{"compound": "PdAu2In", "space_group": "P4/mmm", "method": "PBEsol", "elastic constant C13 [GPa]": 144.4, "elastic constant C33 [GPa]": 182.5, "elastic constant C44 [GPa]": 43.15, "Poisson's ratio (Hill average)": 0.407, "longitudinal speed of sound in a polycrystal [km/s]": 3.624, "transverse speed of sound in a polycrystal [km/s]": 1.435}
{"compound": "Cs2SiAs2", "space_group": "Ibam", "method": "PBEsol", "formation energy [eV per atom]": -0.49}
{"compound": "Na₅CuSb₂", "space_group": "R3̄m", "method": "PET-OMat-S+D3(BJ) (machine-learned potential)", "formation energy [eV per atom]": -0.33}
{"compound": "TaAs", "space_group": "I4₁md", "method": "PET-OMAD-S (machine-learned potential)", "elastic constant C44 [GPa]": 90.97, "highest zone-centre vibration of the computed cell [cm⁻¹]": 276.8, "Poisson's ratio (Hill average)": 0.282, "longitudinal speed of sound in a polycrystal [km/s]": 4.919, "transverse speed of sound in a polycrystal [km/s]": 2.712, "elastic Debye temperature [K]": 349.4}
{"compound": "W₂GaC", "space_group": "R3m", "method": "MACE-MPA-0 (machine-learned potential)", "elastic constant C44 [GPa]": 96.85, "Poisson's ratio (Hill average)": 0.321, "longitudinal speed of sound in a polycrystal [km/s]": 4.679, "transverse speed of sound in a polycrystal [km/s]": 2.405, "elastic Debye temperature [K]": 339.9}
{"compound": "CaBeSe2", "space_group": "Cm", "method": "r2SCAN", "remark": "doubtful", "hole mass (harmonic mean over directions) [m_e]": 1.229}
{"compound": "K₂HOCl", "space_group": "P2₁/m", "method": "r2SCAN", "lattice constant a [Å]": 6.396, "lattice constant b [Å]": 4.205, "lattice constant c [Å]": 8.164, "density [g/cm³]": 2.071, "mean distance to the nearest neighbour [Å]": 2.025, "β of the conventional cell [°]": 107.4}
{"compound": "Mn3Ir", "space_group": "Pm-3m", "measured": "ordered moment = 2.6 μB (L12 (AuCu3 type), for Mn)", "method": "LAK", "density of states within about 0.2 eV of the Fermi level [states/eV per atom]": 0.578, "mean Fermi velocity [10⁵ m/s]": 4.225, "spin polarisation near the Fermi level [%]": -12.01, "largest spin moment on one atom [μB]": 4.081}
{"compound": "TiRhCu", "space_group": "C2/c", "method": "MACE-MPA-0 (machine-learned potential)", "lowest optical phonon at the zone centre (negative if imaginary) [cm⁻¹]": 82.17}
{"compound": "ZrCo₄Cu", "space_group": "F4̄3m", "method": "PBEsol", "volume [Å³ per atom]": 12.2}
{"compound": "Mo₂IrSi₃", "space_group": "P4/mmm", "method": "LAK", "density of states within about 0.2 eV of the Fermi level [states/eV per atom]": 0.578}
{"compound": "Tl₃Ga₃SSe₅", "space_group": "Cm", "method": "HISS", "calculated smallest direct gap [eV]": 0.992}